Calculated properties

GGA-PBEsol run on wurtzite beryllium oxide in P6₃mc (remark: without LO-TO splitting) finished: top zone-centre optical mode = 871 cm^-1 [measured: highest zone-centre phonon = 1097 cm⁻¹ (bromellite, Raman)]
r²SCAN run on CaLa2SnN in P4/mmm (remark: without LO-TO splitting) finished: top zone-centre optical mode = 287 cm^-1
PET-OMAD-S (machine-learned potential) run on Sc₃In₂N₅ in Immm (remark: without LO-TO splitting) finished: top zone-centre optical mode = 601 cm^-1
r²SCAN run on CuAu in P6/mmm (remark: without LO-TO splitting) finished: top zone-centre optical mode = 239 cm^-1
HSE run on RhAl3 in P63/mmc (remark: without LO-TO splitting) finished: top zone-centre optical mode = 397 cm^-1
GGA-PBEsol run on Cd₂Zn₃Se₃Te₂ in R3m, under biaxial strain of -0.5% in the (112̄0) plane (remark: without LO-TO splitting) finished: top zone-centre optical mode = 229 cm^-1
PET-OMAD-S (machine-learned potential) run on BeCd₂ZnTe₄ in R3m, under biaxial strain of +2% in the (0001) plane (remark: without LO-TO splitting) finished: top zone-centre optical mode = 462 cm^-1
GGA-PBEsol run on SrAgZnSi2 in I-4m2 (remark: without LO-TO splitting) finished: top zone-centre optical mode = 415 cm^-1
PET-OMat-S (machine-learned potential) run on SrCu₂F₆ in P3̄1m, at the lattice parameters of SrNi₂F₆ (remark: without LO-TO splitting) finished: top zone-centre optical mode = 417 cm^-1
r²SCAN run on scandium tantalate in I4₁md (remark: without LO-TO splitting) finished: top zone-centre optical mode = 846 cm^-1
HSE run on WC in Cmcm (remark: without LO-TO splitting) finished: top zone-centre optical mode = 601 cm^-1
HSE run on barium iron tantalate in Fm3̄m (remark: not the ground state; without LO-TO splitting) finished: top zone-centre optical mode = 809 cm^-1